## tmm adsorbed on Ru(10-15), tmm: trimethylenemethane
rev-vdW-DF2 results
total net Bader charge summed over the adsorbate atoms: -0.42 e
adsorption-induced work function shift Δφ for a surface area of 1.35 nm² per adsorbate: -0.31 eV
harmonic ν_max of the adsorbate: 3053 cm-1

## dissociative attachment process e + MoO₂(OH)₂ → O + MoO(OH)₂⁻ in the gas phase
CCSD(T)//ωB97X-D3(BJ) results
remark: not checked against measurements; some of this molecule's thresholds have a large triples correction
0 K thermochemical threshold energy: 5.26 eV